When one H2 molecule in densified form of amorphous SiO₂ (at one supercell's bottleneck, ringed by 10 Si and 10 O atoms and centred 2.13 Å from the nearest atom of the empty host, with a closest H–O contact of 2.19 Å) is calculated with r2SCAN on r2SCAN+rVV10 geometries (remark: not checked against measurements; the glass is a bond-switching model), the barrier to permeation (highest point of the easiest path through the glass, relative to the free gas) is 0.56 eV and the barrier to diffusion (highest point of the easiest path through the glass, relative to the lowest site) is 0.61 eV.